Simulation summary

compound	symmetry	system	theory	remark	result
Rh$_3$PtAl$_4$	P4/mmm, tetragonal	Pt$_{Al}^{0}$ defect (next to 8 Rh), 32-atom cell, μ$_i$ = μ$_i$(pure element)	r2SCAN	-	E$_f$ 2.73 eV
ScGeTe	P4/nmm, tetragonal	(100) surface, 9.6 Å thin film	r2SCAN	-	mean nearest-neighbor separation 2.803 angstrom; film thickness measured between the outermost atomic centers 8.349 angstrom; minimum interatomic distance 2.530 angstrom
yttrium niobate	P2/c, monoclinic	(010) surface, 16.2 Å thin film	BEEF-vdW	-	electron affinity (EA) 4.14 eV
La$_4$YCu$_5$	P4/mmm, tetragonal	(110) surface, 7.5 Å thin film	HSEsol	-	density of states within about 0.2 eV of the Fermi energy 0.704 states/eV per atom
FeCo3Pd3	Imm2	(010) surface, 7.1 Å film	r2SCAN	-	surface formation energy 2.02 J m⁻²
Ti$_2$ZnGe$_3$	Amm2, orthorhombic	(010) surface, 7.3 Å thin film	r2SCAN	doubtful: the cells may differ in a second way, such as a distortion that only some of them made, so their differences needn't come from the stated change	surface formation energy 1.92 J m⁻²
Sr$_5$Ge$_3$	I4/mcm, tetragonal	In$_{Ge}$ defect (8-fold site), 1 in every 12 substituted	r2SCAN	-	energy of substitution 0.52 eV
Hf$_3$Cu	P4/mmm, tetragonal	Ni$_{Cu}$ defect, 1 in every 8 substituted	LDA	-	density of states within about 0.4 eV of the Fermi energy 0.902 states/eV per atom
TaVRh$_6$	P4/mmm, tetragonal	-	r2SCAN	-	lattice constant a 5.408 angstrom; lattice constant c 3.816 angstrom
GaAlBAs$_3$	Cm, monoclinic	V$_{As}^{0}$ defect (site 2 of 3), 36 atoms per supercell	DD-r²SCANH	doubtful	total magnetization of the cell 0.500 Bohr magnetons; largest local spin magnetic moment μ$_{spin}$ 0.212 Bohr magnetons
MnCo2Ga3	P4/mmm	(110) surface, 3.9 Å film	HSEsol	doubtful	work function Φ 4.28 eV
Ga$_2$Al$_4$N$_3$P$_3$	Cm, monoclinic	Cd$_{Ga}$ defect (4-fold site), 1 in every 4 substituted	LDA	doubtful: it includes the strain energy of another functional's geometry	energy of substitution 1.65 eV
Zr$_4$CoGa	P4/mcc, tetragonal	-	PET-OMat-S (machine-learned potential)	without LO-TO splitting	highest Γ-point phonon frequency 212 1/cm
CsRu$_2$As$_2$	I4/mmm, tetragonal	Ru$_{i}^{0}$ defect, 25-atom cell, μ$_i$ = μ$_i$(pure element)	r²SCAN+rVV10	-	E$_f$ 3.23 eV
Ga$_6$Te$_5$Se	-	Ge$_{Ga}$ defect (site 2 of 6) in a sheet, 1 in every 18 substituted	MACE-MPA-0 (machine-learned potential)	-	energy of substitution 0.86 eV
Pb2HgSnTe2Se2	#10	-	r²SCAN-L	doubtful: it includes the strain energy of another functional's geometry	enthalpy of formation -0.36 eV per atom